Relaxed structures from a DFT study of Hf at the coincidence interface of Mo(110) with O-terminated α-quartz SiO2(0001)

They can include metastable forms and reference structures, such as a clean host or a free molecule. Learned potentials proposed many of the starting structures, and made any amorphous part.

A periodic cell (HfMo100O72Si30), relaxed in r2SCAN with the first 35 atoms held:
203
Lattice="-5.4572 7.7176 0 -11.8239 -5.1451 0 0.0711 -0.8247 23.7967" pbc="T T T"
Mo -11.497 -1.322 0.016
Mo -6.066 6.372 0.036
Mo -10.755 -3.882 0.142
Mo -14.227 -1.244 0.085
Mo -3.311 -1.147 0.101
Mo -9.755 1.146 0.109
Mo -10.728 4.047 0.104
Mo -8.928 -1.288 0.152
Mo -15.163 1.236 0.177
Mo -4.249 1.394 0.173
Mo -5.194 3.97 0.153
Si -12.531 -2.792 21.05
Si -7.523 -2.19 21.165
Si -2.848 -1.933 21.163
Si -14.877 1.474 21.179
Si -10.098 1.715 21.177
Si -5.642 1.717 21.191
O -11.284 -2.181 21.86
O -13.486 1.748 22.001
O -7.02 1.66 22.048
O -8.462 -3.113 22.134
O -4.182 -2.129 22.053
O -1.855 1.932 22.136
O -6.837 -1.115 22.19
O -10.925 0.724 22.181
O -9.459 2.805 22.216
O -1.784 -1.354 22.317
O -4.506 1.902 22.337
O -16.039 1.476 22.351
Mo -13.236 3.101 23.634
Mo -7.103 0.399 23.694
Mo -1.542 0.508 23.728
Mo -12.432 0.595 23.664
Mo -7.851 2.904 23.659
Mo -5.852 -2.061 23.792
Mo -11.588 2.618 2.143
Mo -11.584 -5.106 2.209
Mo -9.727 -2.569 2.225
Mo -13.325 0.012 2.23
Mo -10.669 0.043 2.243
Mo -7.893 -0.008 2.248
Mo -5.206 0.036 2.208
Mo -14.249 2.585 2.2
Mo -8.796 2.59 2.156
Mo -6.122 2.615 2.205
Mo -3.341 2.593 2.225
Mo -9.716 5.156 2.214
Mo -7.02 5.181 2.208
Mo -12.471 -2.544 2.254
Mo -7.023 -2.513 2.25
Mo -2.43 0.028 2.283
Mo -4.255 5.174 2.262
Mo -6.084 -1.278 4.448
Mo -9.746 1.317 4.44
Mo -13.361 3.88 4.45
Mo -10.627 3.873 4.433
Mo -7.919 3.879 4.449
Mo -10.634 -3.839 4.47
Mo -14.275 -1.255 4.48
Mo -11.55 -1.281 4.477
Mo -3.37 -1.259 4.46
Mo -8.839 -1.245 4.465
Mo -15.188 1.315 4.461
Mo -12.451 1.312 4.463
Mo -7.011 1.311 4.45
Mo -4.278 1.309 4.471
Mo -1.548 1.311 4.465
Mo -5.19 3.873 4.462
Mo -6.087 6.444 4.471
Mo -11.558 -5.107 6.684
Mo -9.739 -2.554 6.693
Mo -7.003 -2.557 6.665
Mo -12.456 -2.546 6.699
Mo -13.37 0.006 6.681
Mo -10.648 0.027 6.71
Mo -7.914 0.012 6.664
Mo -5.185 0.029 6.673
Mo -2.446 0.018 6.693
Mo -14.288 2.594 6.68
Mo -11.56 2.597 6.681
Mo -8.831 2.595 6.68
Mo -6.101 2.594 6.677
Mo -3.365 2.594 6.693
Mo -9.735 5.154 6.68
Mo -7.008 5.164 6.687
Mo -4.275 5.161 6.691
Mo -10.629 -3.819 8.926
Mo -14.293 -1.279 8.938
Mo -8.862 -1.25 8.904
Mo -6.085 -1.298 8.876
Mo -3.373 -1.263 8.906
Mo -15.194 1.31 8.889
Mo -12.471 1.309 8.876
Mo -9.743 1.285 8.907
Mo -7.038 1.329 8.901
Mo -4.233 1.269 8.891
Mo -13.388 3.876 8.92
Mo -7.923 3.889 8.941
Mo -5.181 3.894 8.924
Mo -6.097 6.451 8.879
Mo -11.576 -1.264 9.019
Mo -1.545 1.313 9.006
Mo -10.608 3.856 8.966
Mo -11.506 -5.141 11.007
Mo -7.842 -0.065 10.979
Mo -5.251 0.014 10.959
Mo -13.457 0.074 11.042
Mo -11.639 2.473 10.957
Mo -5.964 2.468 11.027
Mo -7.049 5.293 10.973
Mo -7.102 -2.451 11.057
Mo -4.308 5.188 11.127
Mo -9.577 -2.5 11.217
Mo -10.815 -0.02 11.228
Mo -2.257 0.084 11.19
Mo -3.535 2.531 11.194
Mo -14.23 2.59 11.157
Mo -9.729 5.195 11.174
Hf -8.795 2.539 11.447
O -10.212 -4.127 12.505
O -14.715 -0.968 12.501
O -4.256 -0.842 12.583
O -5.894 -2.99 12.693
O -8.845 0.768 12.68
O -7.154 2.93 12.745
O -5.785 5.131 12.705
O -12.42 -0.079 12.822
O -0.657 0.133 12.821
O -2.992 1.351 12.82
O -12.793 2.594 12.783
O -10.15 -1.4 12.886
Si -11.188 -4.713 13.748
Si -13.58 -0.778 13.714
Si -3.714 0.2 13.715
Si -11.932 3.593 13.72
Si -6.409 4.025 13.696
Si -9.274 -0.36 13.783
O -13.07 -2.167 14.308
O -15.769 1.769 14.29
O -7.971 -1.009 14.481
O -10.691 2.84 14.464
O -5.243 3.277 14.521
O -2.644 -0.528 14.672
O -4.92 0.701 14.652
O -7.467 4.635 14.737
O -7.441 -3.528 14.872
O -10.162 0.313 14.945
O -14.175 -0.036 15.011
O -11.521 -3.94 15.126
Si -5.382 1.992 15.49
Si -7.76 -2.139 15.625
Si -15.213 1.041 15.613
Si -10.504 1.73 15.637
Si -8.052 5.865 15.584
Si -12.516 -2.79 15.68
O -6.895 1.764 15.973
O -4.069 -2.291 16.052
O -4.649 5.534 16.392
O -9.106 -2.273 16.481
O -11.86 1.554 16.461
O -11.668 -1.776 16.609
O -6.557 -1.76 16.612
O -1.913 1.825 16.597
O -14.411 1.959 16.68
O -9.341 2.162 16.664
O -4.493 2.272 16.785
O -7.145 6.206 16.865
Si -5.101 -1.978 17.246
Si -7.863 1.916 17.253
Si -10.315 -1.929 17.484
Si -13.032 1.828 17.521
Si -5.68 6.073 17.519
Si -3.101 2.341 17.572
O -4.683 -0.599 17.964
O -11.537 -5.371 18.052
O -14.716 -1.291 18.078
O -7.756 0.573 18.154
O -7.462 3.182 18.169
O -10.065 -0.559 18.308
O -12.759 3.209 18.323
O -10.512 4.516 18.302
O -10.42 -3.11 18.559
O -13.072 0.624 18.595
O -5.776 5.088 18.782
O -3.232 1.396 18.867
Si -10.947 -4.457 19.233
Si -8.762 -0.163 19.194
Si -13.898 -0.579 19.277
Si -4.073 0.088 19.281
Si -11.514 3.672 19.254
Si -6.682 3.906 19.381
O -8.192 -1.508 19.864
O -10.864 2.361 19.914
O -12.964 -1.688 19.954
O -2.999 -0.869 19.985
O -15.183 2.579 20.044
O -5.658 2.936 20.145
O -12.14 -4.153 20.269
O -5.286 0.409 20.305
O -14.856 0.036 20.43
O -8.994 0.824 20.427
O -6.411 -3.138 20.517
O -7.744 4.438 20.477

A periodic cell (HfMo101O72Si30), relaxed in r2SCAN with the first 35 atoms held:
204
Lattice="-5.4572 7.7176 0 -11.8239 -5.1451 0 0.0711 -0.8247 23.7967" pbc="T T T"
Mo -11.497 -1.322 0.016
Mo -6.066 6.372 0.036
Mo -10.755 -3.882 0.142
Mo -14.227 -1.244 0.085
Mo -3.311 -1.147 0.101
Mo -9.755 1.146 0.109
Mo -10.728 4.047 0.104
Mo -8.928 -1.288 0.152
Mo -15.163 1.236 0.177
Mo -4.249 1.394 0.173
Mo -5.194 3.97 0.153
Si -12.531 -2.792 21.05
Si -7.523 -2.19 21.165
Si -2.848 -1.933 21.163
Si -14.877 1.474 21.179
Si -10.098 1.715 21.177
Si -5.642 1.717 21.191
O -11.284 -2.181 21.86
O -13.486 1.748 22.001
O -7.02 1.66 22.048
O -8.462 -3.113 22.134
O -4.182 -2.129 22.053
O -1.855 1.932 22.136
O -6.837 -1.115 22.19
O -10.925 0.724 22.181
O -9.459 2.805 22.216
O -1.784 -1.354 22.317
O -4.506 1.902 22.337
O -16.039 1.476 22.351
Mo -13.236 3.101 23.634
Mo -7.103 0.399 23.694
Mo -1.542 0.508 23.728
Mo -12.432 0.595 23.664
Mo -7.851 2.904 23.659
Mo -5.852 -2.061 23.792
Mo -11.597 2.606 2.143
Mo -11.586 -5.12 2.211
Mo -9.734 -2.58 2.23
Mo -13.328 0.001 2.235
Mo -10.678 0.03 2.247
Mo -7.903 -0.019 2.248
Mo -5.214 0.024 2.203
Mo -14.257 2.573 2.206
Mo -8.808 2.577 2.155
Mo -6.131 2.603 2.2
Mo -3.345 2.584 2.225
Mo -9.725 5.146 2.214
Mo -7.028 5.167 2.207
Mo -12.475 -2.557 2.258
Mo -7.032 -2.527 2.253
Mo -2.433 0.015 2.281
Mo -4.257 5.163 2.265
Mo -6.108 -1.299 4.444
Mo -9.765 1.292 4.442
Mo -7.032 1.286 4.441
Mo -10.648 3.851 4.436
Mo -7.933 3.856 4.439
Mo -10.645 -3.866 4.486
Mo -14.281 -1.283 4.49
Mo -11.558 -1.305 4.489
Mo -8.857 -1.278 4.472
Mo -3.388 -1.281 4.452
Mo -15.196 1.29 4.47
Mo -12.472 1.29 4.475
Mo -4.294 1.289 4.463
Mo -1.554 1.288 4.467
Mo -5.199 3.847 4.454
Mo -13.375 3.854 4.464
Mo -6.094 6.417 4.473
Mo -11.559 -5.15 6.699
Mo -12.47 -2.594 6.727
Mo -9.753 -2.596 6.72
Mo -7.038 -2.595 6.682
Mo -13.384 -0.036 6.703
Mo -10.677 -0.018 6.711
Mo -7.946 -0.022 6.67
Mo -5.217 -0.008 6.658
Mo -2.465 -0.017 6.672
Mo -14.309 2.553 6.72
Mo -11.589 2.55 6.704
Mo -8.859 2.56 6.669
Mo -6.128 2.564 6.662
Mo -3.382 2.561 6.683
Mo -9.77 5.118 6.664
Mo -7.029 5.129 6.662
Mo -4.283 5.123 6.703
Mo -4.299 1.24 8.848
Mo -8.9 -1.287 8.929
Mo -6.121 -1.334 8.893
Mo -3.426 -1.342 8.862
Mo -15.173 1.227 8.934
Mo -1.585 1.248 8.941
Mo -12.501 1.252 8.924
Mo -9.755 1.263 8.915
Mo -7.072 1.288 8.878
Mo -10.663 3.825 8.937
Mo -5.209 3.834 8.917
Mo -7.971 3.852 8.917
Mo -6.107 6.389 8.864
Mo -10.656 -3.89 9.028
Mo -14.314 -1.343 8.987
Mo -11.582 -1.322 9.038
Mo -13.419 3.828 8.998
Mo -5.292 0.034 10.946
Mo -11.526 2.441 10.95
Mo -11.485 -5.315 10.977
Mo -7.899 -0.059 10.978
Mo -2.503 -0.136 10.955
Mo -6.053 2.413 11.022
Mo -7.022 5.249 10.956
Mo -7.085 -2.414 11.108
Mo -10.833 -0.072 11.228
Mo -13.422 0.014 11.167
Mo -3.568 2.556 11.179
Mo -8.863 2.698 11.224
Mo -4.318 5.102 11.182
Mo -9.597 -2.588 11.347
Mo -14.249 2.627 11.298
Mo -9.808 4.973 11.27
Hf -12.538 -2.855 11.562
O -4.073 -0.776 12.456
O -14.792 -0.99 12.641
O -8.984 0.774 12.56
O -2.701 1.322 12.706
O -12.609 2.801 12.69
O -7.231 2.926 12.686
O -5.861 5.167 12.746
O -5.815 -2.741 12.841
O -11.97 -4.494 12.854
O -10.308 -1.34 12.915
O -9.522 -3.878 12.995
O -12.622 0.213 13.081
Si -3.512 0.228 13.633
Si -6.488 3.998 13.673
Si -13.674 -0.722 13.849
Si -9.348 -0.3 13.751
Si -11.834 3.747 13.759
Si -10.725 -4.51 13.891
O -12.934 -2.125 14.228
O -8.044 -0.98 14.423
O -15.652 1.773 14.398
O -10.643 2.944 14.516
O -5.295 3.259 14.467
O -2.49 -0.575 14.579
O -4.719 0.755 14.556
O -7.519 4.566 14.772
O -7.392 -3.468 14.916
O -10.174 0.396 14.935
O -11.286 -3.805 15.247
O -14.317 -0.242 15.236
Si -5.311 1.975 15.436
Si -7.775 -2.063 15.606
Si -8.054 5.857 15.561
Si -12.406 -2.72 15.665
Si -15.244 0.983 15.741
Si -10.469 1.806 15.655
O -4.114 -2.19 15.979
O -6.792 1.649 15.977
O -4.743 5.544 16.443
O -9.099 -2.209 16.494
O -11.816 1.631 16.503
O -1.841 1.879 16.523
O -11.662 -1.653 16.624
O -6.573 -1.625 16.576
O -9.253 2.173 16.648
O -4.41 2.304 16.711
O -14.405 1.889 16.783
O -7.22 6.206 16.893
Si -5.126 -1.915 17.205
Si -7.78 1.895 17.237
Si -10.312 -1.876 17.498
Si -3.034 2.365 17.521
Si -12.994 1.826 17.575
Si -5.758 6.113 17.563
O -11.586 -5.325 18.043
O -4.666 -0.571 17.956
O -14.679 -1.275 18.066
O -7.363 3.181 18.124
O -7.722 0.585 18.186
O -10.555 4.55 18.233
O -10.052 -0.519 18.335
O -12.774 3.215 18.375
O -10.438 -3.085 18.543
O -12.993 0.613 18.638
O -3.174 1.395 18.802
O -5.819 5.159 18.852
Si -10.951 -4.439 19.226
Si -8.741 -0.148 19.211
Si -11.498 3.702 19.248
Si -13.872 -0.574 19.28
Si -4.036 0.112 19.262
Si -6.683 3.917 19.391
O -8.191 -1.51 19.864
O -10.814 2.398 19.898
O -12.96 -1.698 19.952
O -2.985 -0.853 19.992
O -15.194 2.572 20.031
O -5.658 2.963 20.172
O -12.133 -4.152 20.278
O -5.255 0.44 20.279
O -14.845 0.04 20.421
O -6.386 -3.113 20.517
O -8.981 0.822 20.453
O -7.79 4.425 20.457

A periodic cell (HfMo100O72Si30), relaxed in r2SCAN with the first 35 atoms held:
203
Lattice="-5.4572 7.7176 0 -11.8239 -5.1451 0 0.0711 -0.8247 23.7967" pbc="T T T"
Mo -11.497 -1.322 0.016
Mo -6.066 6.372 0.036
Mo -10.755 -3.882 0.142
Mo -14.227 -1.244 0.085
Mo -3.311 -1.147 0.101
Mo -9.755 1.146 0.109
Mo -10.728 4.047 0.104
Mo -8.928 -1.288 0.152
Mo -15.163 1.236 0.177
Mo -4.249 1.394 0.173
Mo -5.194 3.97 0.153
Si -12.531 -2.792 21.05
Si -7.523 -2.19 21.165
Si -2.848 -1.933 21.163
Si -14.877 1.474 21.179
Si -10.098 1.715 21.177
Si -5.642 1.717 21.191
O -11.284 -2.181 21.86
O -13.486 1.748 22.001
O -7.02 1.66 22.048
O -8.462 -3.113 22.134
O -4.182 -2.129 22.053
O -1.855 1.932 22.136
O -6.837 -1.115 22.19
O -10.925 0.724 22.181
O -9.459 2.805 22.216
O -1.784 -1.354 22.317
O -4.506 1.902 22.337
O -16.039 1.476 22.351
Mo -13.236 3.101 23.634
Mo -7.103 0.399 23.694
Mo -1.542 0.508 23.728
Mo -12.432 0.595 23.664
Mo -7.851 2.904 23.659
Mo -5.852 -2.061 23.792
Mo -11.585 2.617 2.142
Mo -11.579 -5.107 2.21
Mo -9.722 -2.568 2.225
Mo -7.021 -2.513 2.25
Mo -13.321 0.012 2.228
Mo -10.665 0.041 2.244
Mo -7.889 -0.006 2.247
Mo -5.202 0.035 2.207
Mo -14.248 2.584 2.2
Mo -8.795 2.59 2.153
Mo -6.117 2.616 2.204
Mo -3.336 2.592 2.226
Mo -9.714 5.157 2.212
Mo -7.018 5.181 2.207
Mo -12.466 -2.544 2.254
Mo -2.425 0.028 2.281
Mo -4.251 5.173 2.263
Mo -6.078 -1.277 4.447
Mo -9.741 1.317 4.436
Mo -7.007 1.309 4.445
Mo -10.624 3.872 4.43
Mo -7.914 3.88 4.443
Mo -10.631 -3.841 4.476
Mo -14.263 -1.259 4.482
Mo -11.539 -1.281 4.478
Mo -3.365 -1.258 4.462
Mo -8.834 -1.25 4.466
Mo -15.177 1.313 4.459
Mo -12.447 1.313 4.458
Mo -4.27 1.308 4.468
Mo -1.54 1.308 4.469
Mo -13.352 3.88 4.452
Mo -5.18 3.871 4.458
Mo -6.083 6.442 4.474
Mo -11.536 -5.115 6.683
Mo -12.448 -2.556 6.715
Mo -9.727 -2.556 6.7
Mo -6.995 -2.555 6.666
Mo -13.353 0.001 6.683
Mo -10.644 0.021 6.7
Mo -7.908 0.012 6.66
Mo -5.179 0.032 6.671
Mo -2.435 0.025 6.693
Mo -14.276 2.594 6.686
Mo -11.545 2.593 6.687
Mo -8.823 2.603 6.671
Mo -6.088 2.598 6.667
Mo -3.355 2.592 6.687
Mo -9.724 5.168 6.679
Mo -6.989 5.171 6.671
Mo -4.258 5.161 6.691
Mo -10.611 -3.827 8.944
Mo -14.275 -1.282 8.947
Mo -6.079 -1.292 8.893
Mo -3.359 -1.289 8.903
Mo -8.857 -1.241 8.914
Mo -15.16 1.298 8.881
Mo -12.452 1.314 8.89
Mo -9.712 1.3 8.914
Mo -7.021 1.335 8.876
Mo -4.221 1.268 8.905
Mo -1.516 1.328 8.944
Mo -13.364 3.87 8.946
Mo -10.619 3.87 8.937
Mo -7.932 3.881 8.913
Mo -5.156 3.888 8.898
Mo -6.103 6.456 8.898
Mo -11.55 -1.262 9.035
Mo -6.952 5.17 10.931
Mo -11.34 -5.155 11.017
Mo -7.85 0.027 10.966
Mo -5.281 0.038 10.957
Mo -13.406 0.09 11.043
Mo -11.497 2.477 10.96
Mo -6.003 2.485 11.009
Mo -7.088 -2.417 11.075
Mo -4.276 5.207 11.132
Mo -9.545 -2.463 11.241
Mo -10.801 -0.03 11.229
Mo -14.212 2.602 11.157
Mo -3.566 2.557 11.237
Mo -8.837 2.706 11.211
Mo -9.697 5.117 11.22
Hf -2.328 0.055 11.391
O -14.691 -0.933 12.505
O -4.108 -0.771 12.544
O -10.175 -4.089 12.55
O -8.883 0.848 12.59
O -5.85 -2.846 12.745
O -12.705 2.703 12.712
O -7.206 2.968 12.668
O -5.767 5.144 12.723
O -0.652 0.218 12.777
O -10.129 -1.343 12.891
O -12.415 0.01 12.855
O -3.058 1.453 12.974
Si -13.568 -0.726 13.721
Si -9.268 -0.247 13.747
Si -11.92 3.707 13.717
Si -6.457 4.025 13.662
Si -11.192 -4.668 13.753
Si -3.771 0.255 13.798
O -13.019 -2.104 14.298
O -15.817 1.785 14.296
O -7.973 -0.884 14.482
O -10.736 2.962 14.539
O -5.323 3.238 14.499
O -2.688 -0.49 14.727
O -5.039 0.65 14.694
O -7.51 4.666 14.693
O -7.527 -3.435 14.794
O -10.172 0.421 14.897
O -14.205 -0.016 15.017
O -11.559 -3.925 15.137
Si -5.47 1.984 15.5
Si -7.801 -2.059 15.589
Si -15.25 1.055 15.615
Si -10.548 1.795 15.647
Si -8.084 5.864 15.588
Si -12.543 -2.759 15.68
O -4.101 -2.295 16.048
O -6.984 1.788 15.98
O -9.149 -2.192 16.443
O -11.914 1.553 16.442
O -4.678 5.529 16.389
O -1.978 1.861 16.547
O -11.712 -1.77 16.648
O -6.589 -1.757 16.595
O -14.455 1.974 16.688
O -9.413 2.187 16.724
O -4.556 2.271 16.78
O -7.173 6.174 16.874
Si -5.138 -1.981 17.237
Si -7.926 1.927 17.279
Si -10.339 -1.919 17.489
Si -13.069 1.825 17.52
Si -5.705 6.064 17.521
Si -3.153 2.345 17.553
O -4.716 -0.608 17.963
O -11.57 -5.376 18.051
O -14.763 -1.299 18.09
O -7.796 0.569 18.152
O -7.493 3.18 18.195
O -10.101 -0.568 18.348
O -12.781 3.194 18.336
O -10.547 4.515 18.292
O -10.399 -3.136 18.527
O -13.105 0.609 18.58
O -3.248 1.377 18.835
O -5.786 5.081 18.786
Si -10.95 -4.464 19.221
Si -8.782 -0.171 19.206
Si -13.922 -0.592 19.277
Si -4.086 0.076 19.273
Si -11.53 3.663 19.255
Si -6.69 3.901 19.391
O -12.976 -1.697 19.947
O -8.192 -1.514 19.861
O -10.859 2.357 19.909
O -3.007 -0.88 19.974
O -15.189 2.566 20.032
O -5.656 2.932 20.141
O -12.134 -4.147 20.263
O -5.287 0.407 20.307
O -14.861 0.029 20.442
O -8.992 0.817 20.442
O -6.415 -3.147 20.521
O -7.741 4.433 20.495

A periodic cell (HfMo100O72Si30), relaxed in r2SCAN with the first 35 atoms held:
203
Lattice="-5.4572 7.7176 0 -11.8239 -5.1451 0 0.0711 -0.8247 23.7967" pbc="T T T"
Mo -11.497 -1.322 0.016
Mo -6.066 6.372 0.036
Mo -10.755 -3.882 0.142
Mo -14.227 -1.244 0.085
Mo -3.311 -1.147 0.101
Mo -9.755 1.146 0.109
Mo -10.728 4.047 0.104
Mo -8.928 -1.288 0.152
Mo -15.163 1.236 0.177
Mo -4.249 1.394 0.173
Mo -5.194 3.97 0.153
Si -12.531 -2.792 21.05
Si -7.523 -2.19 21.165
Si -2.848 -1.933 21.163
Si -14.877 1.474 21.179
Si -10.098 1.715 21.177
Si -5.642 1.717 21.191
O -11.284 -2.181 21.86
O -13.486 1.748 22.001
O -7.02 1.66 22.048
O -8.462 -3.113 22.134
O -4.182 -2.129 22.053
O -1.855 1.932 22.136
O -6.837 -1.115 22.19
O -10.925 0.724 22.181
O -9.459 2.805 22.216
O -1.784 -1.354 22.317
O -4.506 1.902 22.337
O -16.039 1.476 22.351
Mo -13.236 3.101 23.634
Mo -7.103 0.399 23.694
Mo -1.542 0.508 23.728
Mo -12.432 0.595 23.664
Mo -7.851 2.904 23.659
Mo -5.852 -2.061 23.792
Mo -11.586 2.616 2.146
Mo -11.582 -5.104 2.21
Mo -9.723 -2.568 2.226
Mo -7.019 -2.512 2.249
Mo -13.322 0.012 2.229
Mo -10.665 0.043 2.245
Mo -5.204 0.037 2.208
Mo -14.248 2.585 2.196
Mo -8.794 2.592 2.153
Mo -6.122 2.615 2.204
Mo -3.338 2.593 2.226
Mo -9.716 5.156 2.213
Mo -7.019 5.182 2.208
Mo -12.468 -2.543 2.256
Mo -7.893 -0.006 2.251
Mo -2.429 0.027 2.279
Mo -4.254 5.173 2.261
Mo -6.082 -1.277 4.449
Mo -10.622 3.873 4.437
Mo -7.92 3.875 4.449
Mo -10.626 -3.844 4.468
Mo -14.272 -1.254 4.477
Mo -11.543 -1.281 4.477
Mo -8.829 -1.251 4.462
Mo -3.368 -1.257 4.463
Mo -15.183 1.314 4.457
Mo -12.451 1.316 4.454
Mo -9.745 1.312 4.45
Mo -7.01 1.31 4.452
Mo -4.274 1.309 4.471
Mo -1.545 1.315 4.468
Mo -13.355 3.879 4.454
Mo -5.185 3.872 4.461
Mo -6.089 6.442 4.471
Mo -11.548 -5.113 6.674
Mo -12.458 -2.562 6.679
Mo -9.725 -2.551 6.709
Mo -6.995 -2.561 6.67
Mo -13.356 0.005 6.69
Mo -10.633 0.039 6.674
Mo -7.903 0.015 6.671
Mo -5.184 0.028 6.68
Mo -2.445 0.015 6.692
Mo -14.27 2.586 6.669
Mo -11.551 2.597 6.689
Mo -8.818 2.606 6.684
Mo -6.096 2.603 6.68
Mo -3.367 2.592 6.691
Mo -9.735 5.162 6.689
Mo -6.995 5.168 6.683
Mo -4.27 5.168 6.684
Mo -10.582 -3.897 8.906
Mo -14.36 -1.276 8.934
Mo -6.087 -1.291 8.914
Mo -3.366 -1.268 8.916
Mo -8.813 -1.237 8.914
Mo -15.187 1.322 8.895
Mo -12.466 1.335 8.896
Mo -9.72 1.304 8.924
Mo -7.009 1.346 8.9
Mo -4.239 1.268 8.897
Mo -10.618 3.874 8.948
Mo -5.171 3.905 8.938
Mo -6.091 6.449 8.876
Mo -1.538 1.298 8.989
Mo -13.357 3.867 8.959
Mo -7.931 3.896 8.953
Hf -11.599 -1.326 9.104
Mo -11.49 -5.113 11.03
Mo -7.877 0.014 10.984
Mo -5.205 0.032 10.953
Mo -11.526 2.494 10.978
Mo -7 5.323 10.953
Mo -7.111 -2.391 11.126
Mo -13.414 0.116 11.076
Mo -5.967 2.448 11.051
Mo -4.304 5.211 11.142
Mo -2.273 0.075 11.17
Mo -14.244 2.591 11.168
Mo -3.531 2.55 11.216
Mo -9.557 -2.455 11.258
Mo -10.772 0.107 11.293
Mo -8.798 2.778 11.274
Mo -9.774 4.981 11.28
O -10.208 -4.096 12.522
O -14.698 -0.953 12.51
O -4.105 -0.828 12.505
O -8.888 0.817 12.616
O -12.736 2.782 12.705
O -7.185 2.883 12.71
O -5.803 5.097 12.699
O -5.875 -2.777 12.829
O -0.638 0.124 12.843
O -2.958 1.381 12.833
O -10.147 -1.362 12.914
O -12.45 0.049 12.899
Si -13.582 -0.748 13.739
Si -3.677 0.209 13.702
Si -11.927 3.729 13.749
Si -6.462 3.987 13.671
Si -11.173 -4.699 13.767
Si -9.276 -0.281 13.773
O -13.018 -2.134 14.29
O -15.735 1.79 14.299
O -7.979 -0.917 14.5
O -10.74 2.936 14.52
O -5.296 3.252 14.507
O -4.927 0.682 14.605
O -2.64 -0.522 14.688
O -7.517 4.624 14.701
O -7.519 -3.463 14.864
O -10.174 0.398 14.921
O -11.514 -3.93 15.146
O -14.219 -0.075 15.055
Si -5.401 1.96 15.467
Si -7.793 -2.069 15.628
Si -15.229 1.04 15.631
Si -10.524 1.791 15.647
Si -8.075 5.851 15.574
Si -12.513 -2.77 15.676
O -4.098 -2.286 16.036
O -6.907 1.722 15.971
O -4.684 5.546 16.384
O -9.13 -2.198 16.493
O -11.87 1.571 16.48
O -11.692 -1.756 16.63
O -6.574 -1.737 16.613
O -1.927 1.844 16.567
O -14.429 1.951 16.705
O -9.348 2.195 16.674
O -4.501 2.251 16.755
O -7.177 6.165 16.87
Si -5.119 -1.975 17.239
Si -7.872 1.909 17.251
Si -10.343 -1.908 17.506
Si -13.045 1.826 17.539
Si -5.709 6.072 17.52
Si -3.115 2.341 17.551
O -11.575 -5.367 18.049
O -4.687 -0.607 17.966
O -14.741 -1.295 18.08
O -7.788 0.563 18.149
O -7.442 3.166 18.166
O -12.78 3.204 18.349
O -10.533 4.512 18.288
O -10.106 -0.553 18.358
O -10.426 -3.119 18.549
O -13.081 0.612 18.601
O -3.234 1.39 18.845
O -5.78 5.092 18.789
Si -10.959 -4.463 19.227
Si -8.778 -0.165 19.206
Si -13.913 -0.59 19.278
Si -4.073 0.087 19.276
Si -11.521 3.671 19.257
Si -6.682 3.903 19.382
O -12.974 -1.7 19.947
O -8.197 -1.511 19.866
O -10.858 2.363 19.912
O -2.998 -0.863 19.989
O -15.193 2.565 20.032
O -5.656 2.943 20.154
O -12.139 -4.155 20.276
O -5.285 0.414 20.299
O -14.857 0.029 20.44
O -8.985 0.826 20.441
O -6.406 -3.135 20.521
O -7.753 4.437 20.47
